Computed values

We ran r2SCAN on ScHfAl$_{6}$ in P4/mmm and found that its unscreened free-carrier plasma energy ħω_p is 5.81 eV, its lowest-energy plasmon is 16.08 eV, its solar absorptance α$_{s}$ (opaque) is 39 %, its visible transmittance T$_{vis}$ at a film thickness of 10 nm is 17 %, its spectral width of the indefinite-permittivity range is 0.00 eV and its interband ε$_{2}$ averaged over 800–2500 nm is 27.

We ran r2SCAN+U shifted to the HSE06 gap on La$_{2}$MnCrO$_{6}$ in P2$_{1}$/c and found that its theoretical energy difference ΔE (absorption onset minus band gap) is 0.52 eV, its direct absorption edge (α = 10 μm⁻¹) is 3.35 eV, its linear absorption coefficient (direct transitions, 589 nm) is 0.00 per μm and its maximum theoretical PV efficiency for a 0.5-micrometer-thick absorber (direct absorption only) is 8.6 %.

When Ca$_{2}$PtGa$_{3}$ in Cm is calculated with r2SCAN, the imaginary part of the interband dielectric function at 3 eV is 12 and the imaginary part of the interband dielectric function at 5 eV is 5.9.

When C$_{13}$H$_{14}$ClNO$_{7}$S in P-1 is calculated with r2SCAN+rVV10, the size of the S NMR quadrupolar coupling C$_{Q}$ is 7.77 MHz, the highest zero-field quadrupole resonance frequency of the S nuclei is 3.92 MHz, the chlorine electric field gradient (V$_{zz}$) is 34.7 ×10²¹ V/m², the η of the EFG at Cl is 0.12, the size of the Cl NMR quadrupolar coupling C$_{Q}$ is 68.6 MHz and the highest zero-field quadrupole resonance frequency of the Cl nuclei is 34.4 MHz.

We ran r2SCAN on Cr$_{4}$Ge$_{2}$CN in P-3m1 and found that its cell volume per atom is 11.8 Å³/atom.

We ran r2SCAN on Y4CO2N in I4/mmm and found that its Y–N nearest-neighbor distance is 2.42 Å, its Y–O nearest-neighbor distance is 2.43 Å and its Y–C nearest-neighbor distance is 2.45 Å.

When Li2AgPuCl8 in P-1 is calculated with r2SCAN+U, the magnetic moment per atom is 0.00 Bohr magnetons per atom.

When HgGa2Cl8 in C2/m is calculated with r2SCAN+rVV10, the gallium electric field gradient (V$_{zz}$) is -5.08 ×10²¹ V/m², the η of the EFG at Ga is 0.57, the size of the Ga NMR quadrupolar coupling C$_{Q}$ is 21.0 MHz and the highest zero-field quadrupole resonance frequency of the Ga nuclei is 11.0 MHz.

We ran r2SCAN on Sr$_{2}$RhSn$_{2}$ in C2/m and found that its per-atom electron population of the occupied Rh(4d) states is 8.6, its occupied Rh 4d band center relative to the Fermi level is -2.08 eV, its per-atom electron population of the occupied Sn(5s) states is 1.6, its occupied Sn 5s band center relative to the Fermi level is -7.29 eV, its per-atom electron population of the occupied Sn(5p) states is 3.3 and its occupied Sn 5p band center relative to the Fermi level is -2.03 eV.

When Ag$_{3}$Mg$_{2}$P$_{5}$O$_{16}$ in P2/c is calculated with r2SCAN, the energy above the ground-state hull is 3 meV/atom, the atomisation energy per atom is 5.03 eV/atom and the ρ is 3.83 g cm⁻³.

When Tl2CeDySe4 in P2/m is calculated with r2SCAN+rVV10, the Dy–Se nearest-neighbor distance is 2.87 Å, the Ce–Se nearest-neighbor distance is 2.96 Å and the Tl–Se nearest-neighbor distance is 3.27 Å.

We ran r2SCAN+rVV10 on C$_{19}$H$_{12}$N$_{2}$O$_{2}$ in C222$_{1}$ and found that its cell volume per atom is 9.5 Å³/atom.

When CeRh$_{6}$Si$_{4}$ in P-6m2 is calculated with r2SCAN, the ρ is 9.05 g cm⁻³.

When La2CoGaC in P4/mmm is calculated with r2SCAN, the σ$_{abs}$/V for a small spherical nanoparticle in water at λ = 400–700 nm is 21 μm²/μm³ and the σ$_{abs}$/V for a small spherical nanoparticle in water at λ = 700–1350 nm is 5.5 μm²/μm³.

When CsAgTe$_{2}$ in C2/m is calculated with r2SCAN+rVV10, the mean atoms-in-molecules (AIM) charge on Cs is 0.77 e, the mean atoms-in-molecules (AIM) charge on Ag is 0.08 e and the mean atoms-in-molecules (AIM) charge on Te is -0.43 e.

When K$_{2}$PdVS$_{4}$ in Fddd is calculated with r2SCAN+rVV10, the potassium electric field gradient (V$_{zz}$) is 1.53 ×10²¹ V/m², the η of the EFG at K is 0.69, the size of the K NMR quadrupolar coupling C$_{Q}$ is 2.23 MHz, the highest zero-field quadrupole resonance frequency of the K nuclei is 1.20 MHz, the vanadium electric field gradient (V$_{zz}$) is -2.42 ×10²¹ V/m² and the η of the EFG at V is 0.78.